Computed values

formula & space group & system & method & remark & result \\
\hline
RhSbP & P21/c & electrons & r2SCAN with spin–orbit coupling & The undoped crystal's own electrons and holes change the coefficient by 10 μV/K or more up to 10¹⁹ per cm³ at 600 K and up to 10²⁰ at 900 K, and the second set's often at heavier doping and lower temperature too. Those values, of which some even have their sign reversed, hang on the gap, and on giving electrons and holes the same relaxation time. r2SCAN usually makes a gap too narrow. HSE06 gives these bands a gap of 0.71 eV & highest power factor over relaxation time (with a coefficient of at least 100 microvolt per K, 300 K) 24 ×10¹⁰ W/(m K² s) \\
SnSb4Se7 & P-3m1 & - & r2SCAN+rVV10 & - & mean phonon frequency (Sn) 82 cm-1; mean phonon frequency (Sb) 89 cm-1; mean phonon frequency (Se) 114 cm-1 \\
CaMg2S3O12 & P63/m & holes in the valence band & HSE06 with spin–orbit coupling & The holes are so heavy that they may hop rather than move in bands, which the calculation assumes & highest power factor over relaxation time (300 K) 5.9 ×10¹⁰ W/(m K² s); highest power factor over relaxation time (600 K) 6.2 ×10¹⁰ W/(m K² s); highest power factor over relaxation time (900 K) 5.9 ×10¹⁰ W/(m K² s) \\
Na3YC3O9 & Ama2 & - & DFT (r2SCAN) & - & energy above hull 0.0 meV/atom; cohesive energy 5.64 eV/atom; density 2.98 g/cm³ \\